amorphous SiO2 surface carrying 4.1 × 10¹⁴ OH/cm², band of the antisymmetric Mo-O stretch of O bonded to Mo and Si (mixed with the Si-O stretch of OH bonded to Si; one mode per cell) at the reacting site after the step O-H* + O-MoCl4* → (O)2MoCl3* + HCl (earlier: MoCl5 binds at O-H and loses Cl as HCl), supercell cross-section 1.5 nm²
functional: r2SCAN+rVV10
remark: not checked against measurements; one small patch, and a learned potential made the glass; the product may have lower forms
infrared intensity (per cell, field normal to the surface): 1.1 km/mol

β-Si3N4(0001) with 6.0 NH2 and 6.0 NH per nm², band of the twist of NH2 bonded to two Si (mixed with the Mo-N stretch of N bonded to Mo and Si; the higher in wavenumber of 2 such; one mode per cell) at the reacting site after the step N-H* + MoF6 → N-MoF5* + HF, 1.5 nm² cell
functional: r2SCAN+rVV10
remark: not checked against measurements; the product may have lower forms
infrared intensity (per cell, field normal to the surface): 54 km/mol

H-terminated Ge(110) (apart from the reaction site), band of the antisymmetric Ge-H stretch of GeH3 bonded to Ge (2 modes per cell) at the reacting site before the step GeH3* → GeH* + H2(g) (at two bonded surface atoms (Ge-GeH3 and Ge-H)), supercell cross-section 1.4 nm²
functional: r2SCAN+rVV10
remark: not checked against measurements; this method's intensities are noisy on Si and Ge, and weak ones by twofold or more
infrared intensity (per cell, field normal to the surface): 0.8 km/mol

hydroxylated monoclinic HfO2(-111) slab carrying 2.3 bridging and 2.3 terminal OH groups per square nanometer, band of the bend of OH bonded to two Hf (the highest in wavenumber of 4 such; one mode per cell) at the reacting site before the step (O)2HfCl2* + H2O → (O)2HfCl(OH)* + HCl (earlier: HfCl4 binds at O-H and loses Cl as HCl, then the grafted group loses Cl as HCl to another O-H), supercell cross-section 1.3 nm²
functional: PBEsol
remark: not checked against measurements; rough, from few k-points
infrared intensity (per cell, summed over both in-plane directions): 91 km/mol

bare silicon (001) surface with a 2×1 reconstruction, band of the antisymmetric deformation of SiH3 bonded to Si (2 modes per cell) at the reacting site after the step SiH4(g) → SiH3* + H* (at the two atoms of one dimer (bare Si and bare Si)), supercell cross-section 2.4 nm²
functional: PBEsol
remark: not checked against measurements; the product may have lower forms; rough, from few k-points
infrared intensity (per cell, summed over both in-plane directions): 79 km/mol

(0001) face of 4H-SiC with each surface silicon capped by a single hydrogen atom, band of the antisymmetric Si-C stretch of CH3 bonded to Si (mixed with the rock of CH3 bonded to Si; 2 modes per cell) at the reacting site after the step Si-H* + SiMe3(NMe2) → Si-SiMe3* + HNMe2, supercell cross-section 1.0 nm²
functional: rev-vdW-DF2
remark: not checked against measurements; the product may have lower forms
infrared intensity (per cell, field normal to the surface): 0.0 km/mol

hydroxylated α-Al2O3(0001), with 15.3 bridging OH per nm², band of the antisymmetric Mo-F stretch of F bonded to Mo (mixed with the bend of OH bonded to two Al; the lower in wavenumber of 2 such; one mode per cell) at the reacting site after the step O-H* + MoF6 → O-MoF5* + HF, 1.4 nm² cell
functional: PBEsol
remark: not checked against measurements; the product may have lower forms; less sure, as it couples to atoms that were held
infrared intensity (per cell, field normal to the surface): 12 km/mol

AlN(10-10) with NH2 and H coadsorbed one per site on all first-layer Al and N atoms respectively, band of the bend of NH bonded to three Al (the lower in wavenumber of 2 such; 2 modes per cell) at the reacting site before the step N-H* + SiMe3(NMe2) → N-SiMe3* + HNMe2, supercell cross-section 0.9 nm²
functional: rev-vdW-DF2
remark: not checked against measurements
infrared intensity (per cell, field normal to the surface): 0.0 km/mol